Computed values

Task: estimate the GGA-PBEsol result for neutral V_Cr in cubic Cr4AlTe8 [F-43m] (26-atom cell, chemical potentials of the pure elements).
Answer: defect formation energy 1.26 eV

Task: estimate the HSE result for neutral V_Si (5-fold site) in orthorhombic ZrPd2Si2 [Cmc21] (30-atom cell, chemical potentials of the pure elements) (remark: doubtful: it includes the strain energy of another functional's geometry).
Answer: defect formation energy 2.22 eV